Computed values

Calculations on MgAl2Se4 (I-42m) with GGA-PBEsol (remark: without LO-TO splitting) yield a highest optical phonon frequency at Γ of 411 cm^-1.

With GGA-PBEsol, we obtain for MgHfN2 (R-3m) a Hill shear modulus of 142.3 GPa, a Young's modulus (Voigt–Reuss–Hill average) of 344.0 GPa, an elastic tensor component C11 of 464.4 GPa, an elastic tensor component C12 of 100.1 GPa and an elastic tensor component C13 of 71.79 GPa.

Calculations on In4S4TeSe (Imm2) (+1.5% shear strain between [010] and [001]) with HSE yield a theoretical smallest direct gap of 2.471 eV.

Calculations on SrAlInSnO6 (R3) with GGA-PBEsol yield a formation enthalpy of -2.27 eV per atom.